DFT results

β-BaCu2S2 / AFQMC on cohesion (against r2SCAN+rVV10) / AFQMC correction to the cohesive energy -0.26 eV atom⁻¹
rock-salt silver chloride (Fm-3m, cubic) / AFQMC on cohesion (against r2SCAN+rVV10) / AFQMC correction to the cohesive energy -0.11 eV atom⁻¹
LiBeBO3 (P21, monoclinic) / AFQMC on cohesion (against r2SCAN) / AFQMC correction to the cohesive energy -0.04 eV atom⁻¹
lithium calcium silicate (I-42m, tetragonal) / AFQMC on cohesion (against r2SCAN) / AFQMC correction to the cohesive energy -0.01 eV atom⁻¹
Be2SiON2 (I-4m2, tetragonal) / AFQMC on cohesion (against r2SCAN) / AFQMC correction to the cohesive energy -0.05 eV atom⁻¹
rock-salt barium sulfide (Fm-3m, cubic) / AFQMC on cohesion (against r2SCAN+rVV10) / AFQMC correction to the cohesive energy -0.20 eV atom⁻¹
PbCdF6 (R-3, rhombohedral) / AFQMC on cohesion (against r2SCAN) / AFQMC correction to the cohesive energy 0.02 eV atom⁻¹
KCdAs (P4/nmm, tetragonal) / AFQMC on cohesion (against r2SCAN+rVV10) / AFQMC correction to the cohesive energy -0.22 eV atom⁻¹
NaSbBr6 (R3, rhombohedral) / AFQMC on cohesion (against r2SCAN+rVV10) / AFQMC correction to the cohesive energy -0.05 eV atom⁻¹
(H3O)F (Pnma, orthorhombic) / AFQMC on cohesion (against r2SCAN+rVV10) / AFQMC correction to the cohesive energy -0.04 eV atom⁻¹
Al2SiO2N2 (P21/m, monoclinic) / AFQMC on cohesion (against r2SCAN) / AFQMC correction to the cohesive energy 0.01 eV atom⁻¹
aluminum arsenate (P2/c, monoclinic) / AFQMC on cohesion (against r2SCAN) / AFQMC correction to the cohesive energy 0.04 eV atom⁻¹
delafossite silver aluminate (R-3m, rhombohedral) / AFQMC on cohesion (against r2SCAN) / AFQMC correction to the cohesive energy -0.04 eV atom⁻¹
beryllium arsenide (I-42d, tetragonal) / AFQMC on cohesion (against r2SCAN+rVV10) / AFQMC correction to the cohesive energy -0.26 eV atom⁻¹
gallium(I) bromide (Cmcm, orthorhombic) / AFQMC on cohesion (against r2SCAN+rVV10) / AFQMC correction to the cohesive energy -0.05 eV atom⁻¹
zinc-blende beryllium sulfide / AFQMC on cohesion (against r2SCAN) / AFQMC correction to the cohesive energy -0.01 eV atom⁻¹
Pb2TeO6 (P312, trigonal) / AFQMC on cohesion (against r2SCAN) / AFQMC correction to the cohesive energy 0.10 eV atom⁻¹
CaAl2O4 (P21/m) / AFQMC on cohesion (against r2SCAN) / AFQMC correction to the cohesive energy -0.06 eV atom⁻¹
Ag2IBr (P4/mmm) / AFQMC on cohesion (against r2SCAN+rVV10) / AFQMC correction to the cohesive energy -0.11 eV atom⁻¹
AgCuCl2 (P3m1, trigonal) / AFQMC on cohesion (against r2SCAN+rVV10) / AFQMC correction to the cohesive energy -0.16 eV atom⁻¹
beta-sodium aluminum hexahydride (Fm-3m, cubic) / AFQMC on cohesion (against r2SCAN) / AFQMC correction to the cohesive energy 0.03 eV atom⁻¹
CsAgCdH4 (F-43m, cubic) / AFQMC on cohesion (against r2SCAN) / AFQMC correction to the cohesive energy -0.03 eV atom⁻¹
T2-MgAl2C2 (P-3m1) / AFQMC on cohesion (against r2SCAN) / AFQMC correction to the cohesive energy -0.05 eV atom⁻¹
CuAu-ordered CuGaS2 (P-4m2) / AFQMC on cohesion (against r2SCAN+rVV10) / AFQMC correction to the cohesive energy -0.15 eV atom⁻¹
vacancy-ordered double perovskite Cs2TeBr6 (Fm-3m) / AFQMC on cohesion (against r2SCAN+rVV10) / AFQMC correction to the cohesive energy -0.07 eV atom⁻¹
Mg2C (Fm-3m) / AFQMC on cohesion (against r2SCAN) / AFQMC correction to the cohesive energy -0.11 eV atom⁻¹
RbTlO2 (R-3m, rhombohedral) / AFQMC on cohesion (against r2SCAN+rVV10) / AFQMC correction to the cohesive energy -0.09 eV atom⁻¹
KAlSiO4 (I-4) / AFQMC on cohesion (against r2SCAN) / AFQMC correction to the cohesive energy 0.00 eV atom⁻¹
BaAl2Te4 (P4/nbm, tetragonal) / AFQMC on cohesion (against r2SCAN) / AFQMC correction to the cohesive energy 0.04 eV atom⁻¹
BaB4O7 (C2) / AFQMC on cohesion (against r2SCAN) / AFQMC correction to the cohesive energy -0.06 eV atom⁻¹
thallium fluoride (Fm-3m, cubic) / AFQMC on cohesion (against r2SCAN) / AFQMC correction to the cohesive energy 0.13 eV atom⁻¹
MgZn2N2 (P-3m1, trigonal) / AFQMC on cohesion (against r2SCAN) / AFQMC correction to the cohesive energy -0.01 eV atom⁻¹